First-principles data

r2SCAN predicts that germanium arsenide (R3m) has a modulus of elasticity in shear of 20 GPa and a Young's modulus (Y) of 47 GPa.

r2SCAN predicts that D03 Co3Fe has a modulus of elasticity in shear of 104 GPa and a Young's modulus (Y) of 267 GPa.

r2SCAN+U+rVV10 gives CsNaFe2Si2O8 (P21) a modulus of elasticity in shear of 24 GPa and a Young's modulus (Y) of 58 GPa.

r2SCAN+U predicts that FeNa2O4Rh (P2/m) has a modulus of elasticity in shear of 76 GPa and a Young's modulus (Y) of 191 GPa.

r2SCAN+rVV10 predicts that Be3Cu2Te4 (Pm) has a modulus of elasticity in shear of 35.7 GPa and a Young's modulus (Y) of 89.8 GPa.

r2SCAN gives Gd3O12SrTi4 (Pm) a modulus of elasticity in shear of 85 GPa and a Young's modulus (Y) of 221 GPa.

r2SCAN+rVV10 gives Cu3STaTe3 (R3m) a modulus of elasticity in shear of 26 GPa and a Young's modulus (Y) of 65 GPa.

r2SCAN+rVV10 predicts that AlIn4N5 (Cmc21) has a modulus of elasticity in shear of 67 GPa and a Young's modulus (Y) of 175 GPa.

r2SCAN+rVV10 predicts that IrTe3 (P21/c) has a modulus of elasticity in shear of 21 GPa and a Young's modulus (Y) of 54 GPa.

r2SCAN+rVV10 gives Cu2SiTe3 (Pnma) a modulus of elasticity in shear of 20 GPa and a Young's modulus (Y) of 50 GPa.

r2SCAN gives NbSeSi (P4/nmm) a modulus of elasticity in shear of 33 GPa and a Young's modulus (Y) of 82 GPa.

r2SCAN+rVV10 gives Bi8PbSe (Imm2) a modulus of elasticity in shear of 17 GPa and a Young's modulus (Y) of 45 GPa.

r2SCAN gives FePd3 (R-3m) a modulus of elasticity in shear of 58 GPa and a Young's modulus (Y) of 158 GPa.

r2SCAN predicts that AlHV3 (P42/mnm) has a modulus of elasticity in shear of 69 GPa and a Young's modulus (Y) of 183 GPa.

r2SCAN+rVV10 predicts that zinc-blende indium nitride has a modulus of elasticity in shear of 54 GPa and a Young's modulus (Y) of 143 GPa.

r2SCAN+U gives Mg4O5Ti (P2/c) a modulus of elasticity in shear of 132 GPa and a Young's modulus (Y) of 314 GPa.

r2SCAN+rVV10 gives CsI8In4La (P1) a modulus of elasticity in shear of 5 GPa and a Young's modulus (Y) of 14 GPa.

r2SCAN gives aluminum vanadate (P-1) a modulus of elasticity in shear of 104 GPa and a Young's modulus (Y) of 259 GPa.

PBEsol gives LiTiZn2 (Fm-3m) a modulus of elasticity in shear of 44 GPa and a Young's modulus (Y) of 111 GPa.

r2SCAN predicts that Fe4Mn7V5 (P-43m) has a modulus of elasticity in shear of 65 GPa and a Young's modulus (Y) of 151 GPa.

r2SCAN gives iridium pernitride (P21/c) a modulus of elasticity in shear of 226 GPa and a Young's modulus (Y) of 562 GPa.

r2SCAN gives CsFe4Te4 (Pmmm) a modulus of elasticity in shear of 10 GPa and a Young's modulus (Y) of 26 GPa.

r2SCAN gives Ga2P4SnZn (I-42m) a modulus of elasticity in shear of 50 GPa and a Young's modulus (Y) of 124 GPa.

PBEsol gives AsBiSe2 (R-3m) a modulus of elasticity in shear of 14 GPa and a Young's modulus (Y) of 39 GPa.